DFT results

Q: What does PBE0-D3(BJ)//ωB97X-D3(BJ) give for dissociative ionization of gaseous GaH by electron impact to form Ga⁺ + H + 2 e⁻ (remark: not checked against measurements)?
A: The thermochemical threshold at 0 K is 8.72 eV.

Task: estimate the r²SCAN result for YAlGe (Cmcm) (r2SCAN structure, axes a < c < b).
Answer: G/A (ballistic) across (111) 0.400 ×10¹⁵ S/m²

Task: estimate the r2SCAN+rVV10//rev-vdW-DF2 result for the reaction SiClI* → SiCl* + I* on Si-terminated ZrSi2(021) (axes c < a < b) (remark: the same calculation in rev-vdW-DF2 missed its lab check).
Answer: E_a from the adsorbed reactant 0.21 eV

Task: estimate the RPBE//rev-vdW-DF2 result for CoCl_ads + H_ads -> Co_ads + HCl_ads on CoSi₂(111) (Si-terminated).
Answer: activation energy relative to the separately adsorbed reactants 1.25 eV

Task: estimate the r2SCAN+rVV10 result for the etch step SF4(g) → 3 F (each on 1 Si) + SF (on 1 N), with the surface's Si-N parted (SF4 breaking its S-F bond) on bare β-Si₃N₄(0001) slab (1.50 nm² cell) (remark: not checked against measurements; the surface is metastable, as it has a lower form).
Answer: ΔE_rxn from isolated reactants to product -8.43 eV

Task: estimate the r2SCAN ΔSCF on r2SCAN+rVV10 geometries result for a surface Rh atom (bonded to 9 Rh, and to Sn of the adsorbate; level with the adsorbate-free surface's top heavy atom; one of 2 alike) beside intact adsorbed Sn(NMe2)4 on clean Rh(111) surface (coverage 1.01 per nm²) (remark: its lab check passed, but had no case like this; partly dissociated, with a bond stretched by over 18%; at best metastable, as a reacted form is lower).
Answer: Fermi-referenced Rh 3d5/2 XPS binding energy calibrated to a single measured peak 306.79 eV, ΔBE(Rh 3d5/2) vs. the substrate peak -0.43 eV, initial-state contribution to the substrate-referenced rhodium 3d5/2 binding-energy shift -0.55 eV and Rh 3d5/2 XPS shift due to final-state effects, measured from the substrate's own peak 0.12 eV

Task: estimate the ωB97M-V//ωB97X-D3(BJ) result for gaseous ZrCl2(OAc) (name: (acetato)dichlorozirconium) (remark: not checked against measurements; a ground state's spin is unsure; spin-contaminated).
Answer: adiabatic electron affinity (AEA) 0.97 eV

Task: estimate the r²SCAN result for Al segregant at the coincidence interface between Cu(111) and β-Si₃N₄(0001) (most stable interstitial site, one solute atom per 0.50 nm², matched at 9:1 surface cells, rotated by 0°, Si3N4 strained by -0.3% and -0.3%) (remark: not checked against measurements; an idealized interface, with no sites tried inside the Si3N4).
Answer: segregation energy relative to a substitutional site in bulk Cu (negative = favorable segregation) 0.84 eV

Q: What does PBE0-D3(BJ) on r2SCAN+rVV10 geometries give for one NH3 molecule in hydrogenated amorphous silicon carbonitride (SiCN:H) with 21% H (modelled as Si46N32C26H28) (at one cell's bottleneck, in a ring of 9 Si, 4 C and 5 N atoms, centred 1.39 Å from the nearest atom of the undisturbed glass, closest contact H to H 1.69 Å) (remark: not checked against measurements; the glass is a bond-switching model; for the intact gas, which may also react with the glass)?
A: The overall permeation barrier along the optimal minimum-energy path (MEP) through the glass, referenced to the isolated gas species is 1.71 eV and the E_a for diffusion (highest transition state on the easiest route through the glass vs. the most stable site) is 2.28 eV.

Task: estimate the rev-vdW-DF2 result for an ordered monolayer of the sulfonic acid C12H26O3S (R-SO3H → RSO3* + H*, R = dodecyl, H* on a surface anion) on clean monoclinic HfO₂(1̄11) (4.58 molecules per nm², 2 per cell) (remark: not checked against measurements).
Answer: ΔE_rxn per molecule (vs uncoated surface + gas, negative if favourable) -3.19 eV and ΔE_rxn per unit area (vs uncoated surface + gas, negative if exothermic) -14.6 eV/nm²

Task: estimate the PBEsol on r2SCAN geometries result for Bi interstitial in a-Si₃N₄ (charge +1, Fermi level at mid-gap, mean over cells' lowest sites) (remark: not checked against measurements; a learned potential made the glass; the guest binds to a flaw of the glass in some cells).
Answer: formation energy in the Bi-rich limit (bulk Bi reference) 3.09 eV and dissolution energy with respect to a free Bi atom 0.19 eV

Q: What does B2GP-PLYP-D3(BJ)//ωB97X-D3(BJ) give for Ru(CO)(NH₃)(g) dissociating to Ru(NH₃)(g) and CO(g) (remark: not checked against measurements; a ground state's spin is unsure)?
A: The BDE at 0 K is 3.06 eV.

Task: estimate the HSE06 on r2SCAN+rVV10 geometries result for 4L MoSe₂ (AbA BaB AbA BaB) (sites lettered from the bottom, anions in capitals) (remark: not checked against measurements).
Answer: fraction of the CBM state localized on layer 1 from the bottom 14 %, fraction of the CBM state localized on layer 2 from the bottom 36 %, fraction of the CBM state localized on layer 3 from the bottom 36 % and fraction of the CBM state localized on layer 4 from the bottom 14 %

Task: estimate the PBEsol on r2SCAN geometries result for In interstitial in a-Si₂N₂O (charge +1, Fermi level at mid-gap, mean over cells' lowest sites) (remark: not checked against measurements; a learned potential made the glass).
Answer: formation energy in the In-rich limit (bulk In reference) 1.19 eV and dissolution energy with respect to a free In atom -1.53 eV

Q: What does r²SCAN give for interstitial O in cubic BAs (F-43m) (neutral) (remark: rough, as an atom is too loosely held to be harmonic)?
A: The radial force constant of the shortest O–B pair is 27.7 eV/Å², the radial force constant of the shortest O–As pair is 25.5 eV/Å², the O–As stretching force constant for the 2nd nearest As atom is 4.3 eV/Å² and the bond-stretching force constant between oxygen and each of its 2nd to 3rd closest boron atoms is 2.5 eV/Å².

Q: What does r2SCAN+rVV10//rev-vdW-DF2 give for SiH adsorbed on CsCl-type RuSi(110) with Ru/Si termination (remark: the same calculation in rev-vdW-DF2 missed its lab check)?
A: The reaction energy of formation from gaseous SiH₄ and gaseous H₂ is -0.48 eV.

Task: estimate the PBE0-D3(BJ)//ωB97X-D3(BJ) result for the gas-phase reaction Ru(allyl) → Ru + allyl (remark: not checked against measurements; an atom's spin-orbit lowering may be too small).
Answer: BDE at 0 K 2.60 eV

Q: What does transition-state theory with Eckart tunneling on PW6B95-D3(BJ)//ωB97X-D3(BJ) give for the gas-phase reaction MoOF4 + SiH3OH → MoO(OSiH3)F3 + HF (second reactant: a molecular model of a lone silanol, in its smallest model; surface modeled: silica) (remark: not checked against measurements)?
A: The log10 k_HPL at 100 °C (k in cm³/molecule/s) is -16.7, the log10 k_HPL at 200 °C (k in cm³/molecule/s) is -16.2, the log10 k_HPL at 300 °C (k in cm³/molecule/s) is -15.9 and the log10 k_HPL at 400 °C (k in cm³/molecule/s) is -15.6.

Q: What does r2SCAN-D4/SMD//B3LYP-D4 with no outer waters give for the aqueous conversion of [Ti(C6H4O2)(OH)2(H2O)2] (distorted octahedral, singlet, ligand bound by 2 phenolic O) to [Ti(C6H4O2)(OH)2(H2O)] (trigonal bipyramidal, singlet, ligand bound by 2 phenolic O) (balanced by liquid water; ligand, in any protonation state: catecholate) (remark: not checked against measurements)?
A: The standard Gibbs energy difference (products − reactants) at 25 °C is 7.8 kJ/mol.

Q: What does rev-vdW-DF2 give for SiCl₂I* -> SiClI* + Cl* on PtSi(011) with Si termination, in the b < a < c setting (remark: not checked against measurements)?
A: The reaction energy E_rxn, non-interacting separate adsorbates is -0.41 eV.

Task: estimate the r2SCAN+rVV10 result for a P4mm BaTiO₃(001) ferroelectric capacitor with SrO-terminated SrRuO₃(001) top and bottom electrodes in short circuit (17 cation planes thick, ending in TiO2, cubic perovskite SrRuO3 strained to fit the film, abrupt single-domain model, with Zr in place of all the outermost cations at its top interface, polarized toward the top interface, at the interface that the polarization points away from) (remark: not checked against measurements).
Answer: interfacial Ti–Sr contact density (Ti in the film, Sr in the electrode) 25.4 per nm², length of the shortest contact between titanium in the film and strontium in the electrode 3.40 Å, average Ti(film)–Sr(electrode) contact distance 3.40 Å, interfacial Ba–Sr contact density (Ba in the film, Sr in the electrode) 6.4 per nm², length of the shortest contact between barium in the film and strontium in the electrode 3.90 Å and average Ba(film)–Sr(electrode) contact distance 3.90 Å

Task: estimate the r²SCAN result for O interstitial in amorphous InGaZnO₄ (charge -1, with O bonded to Ga at 1.85 Å, Zn at 2.00 Å, In at 2.20 Å) (remark: a learned potential made the glass).
Answer: net Bader charge of that oxygen atom -1.11 e

Q: What does HISS give for C substituting for O near the a-Al₂O₃/a-InGaZnO₄ interface (1.2 Å into the amorphous InGaZnO4 from interface 1) (remark: one site in one model; shallow levels aren't counted; includes a wider rearrangement of the stack)?
A: The q for E_VBM ≤ E_F ≤ E_CBM in a-InGaZnO₄ is 4 e.

Task: estimate the ωB97M-V//ωB97X-D3(BJ) result for gaseous RhCp(cod) (name: (1,5-cyclooctadiene)(cyclopentadienyl)rhodium) (remark: the ion is at best metastable).
Answer: Rh 4d character of the added electron's orbital in the geometry-optimised anion 51 %, C 2p character of the added electron's orbital in the geometry-optimised anion 41 % and RMS radius of the excess-electron orbital in the relaxed anion 2.1 Å

Q: What does HSE06-D3(BJ)//r2SCAN+rVV10 with a CCSD(T) cluster correction give for the etch step (*Si)(*SiH)2SiH + H2O(g) → (*Si)(*SiH)2Si(OH) + H2(g) (H2O replacing H) on (110)-oriented silicon in which every top surface atom carries one H atom (1.25 nm² cell) (remark: r2SCAN+rVV10 missed its lab check on barriers)?
A: The reaction barrier measured from the adsorbed initial state is 1.81 eV, the transition-state energy relative to the separated reactants is 1.70 eV, the reverse barrier from the adsorbed products is 2.28 eV and the overall barrier height (greatest energy of any state above any preceding one, desorption steps included) is 1.81 eV.

Task: estimate the transition-state theory on rev-vdW-DF2//r2SCAN+rVV10 result for the reaction [C6H6N]* + Hf(NMe2)4 → NMe2* + [C6H6N]Hf(NMe2)3 (Hf(NMe2)4 = tetrakis(dimethylamido)hafnium) at a full inhibitor layer of aniline (bound by aniline + OH* → C6H6N* + H2O; 2.7 per nm²) on amorphous MoO₃ with an OH density of 4.1 nm⁻², as a model of native Mo oxide (1.46 nm² cell, gas at 10 Pa) (remark: not checked against measurements; a structure isn't fully relaxed; an inhibitor lifts off the surface, over an unknown barrier; from a constrained structure, not a true saddle; its electronic state is in doubt; one patch of a glass that a learned potential made; with estimated vibrations).
Answer: log₁₀ of the net reaction rate per surface site (s⁻¹) at 150 °C, side reactions ignored -0.9, log₁₀ of the net reaction rate per surface site (s⁻¹) at 250 °C, side reactions ignored 0.1 and log₁₀ of the net reaction rate per surface site (s⁻¹) at 350 °C, side reactions ignored 0.4

Q: What does r2SCAN + Boltzmann transport with a constant relaxation time give for CaRh₃B₂ (P6/mmm, no. 191) (r2SCAN structure) (remark: this method missed its lab check on Hall coefficients for a constant mean free path; a component's sign depends on the scattering that is assumed)?
A: The ordinary low-field Hall coefficient R_H for B ∥ a at 295 K (negative for electrons) is 3.53 ×10⁻¹⁰ m³/C, the ordinary Hall resistivity per unit field ρ_H/B at 295 K for weak B along c (negative for electron-like conduction) is 3.79 ×10⁻¹⁰ m³/C and the orientationally averaged weak-field ordinary Hall coefficient at 295 K is 3.62 ×10⁻¹⁰ m³/C.

Task: estimate the PBEsol at r2SCAN's lattice result for the H-C pair (Hᵢ–C_O) in bixbyite diindium trioxide (Ia3̄, no. 206) (charge -1, C1 symmetry, local vibrational mode: the 2nd highest of 4, a bend or wag of H across its bond to C).
Answer: harmonic wavenumber 876 cm^-1

Task: estimate the rev-vdW-DF2 result for C overlayer of adatoms on Al-terminated Al₃Ti(110) (1.4 nm² cell) (remark: the surface itself rearranges; at best metastable in rev-vdW-DF2; lies above a mixture of thinner and denser layers in rev-vdW-DF2).
Answer: WF at 6.4 per nm² 4.29 eV

Q: What does r²SCAN give for crystalline Si₃Ge (P-4m2) with 7.5×10²⁰ cm⁻³ of Al impurities at 2.08% Si-site occupancy (ordered alloy, periodic array of neutral dopants, site beside 2 Si and 2 Ge, at the undoped r2SCAN lattice, site symmetry mm2, no spin-orbit coupling) (remark: not checked against measurements; another form is close in energy, and other methods may prefer it)?
A: The band velocity at E_F normalised to the undoped value after correction for band folding by the dopant array is 0.98, the band-unfolding weight on the Fermi surface is 91 %, the relative Al weight in the band's Fermi-surface states is 3.0 % and the site-projected band weight at the Fermi surface (replaced atom, before doping) is 1.4 %.

Q: What does PBE0-D3(BJ)//ωB97X-D3(BJ) give for the gas-phase dissociative ionization e⁻ + Zr(NH2)2(NMe2)2 → Zr(NH2)(NMe2)2 + NH2⁺ + 2 e⁻ (remark: not checked against measurements)?
A: The thermochemical threshold at 0 K is 15.18 eV.

Task: estimate the rev-vdW-DF2 result for CH₃C(C)CHC(CH₃)CO_ads on ruthenium (0001) (remark: this method missed its lab check).
Answer: E_f [CH₄(g)/H₂O(g)/H₂(g) reference] 4.96 eV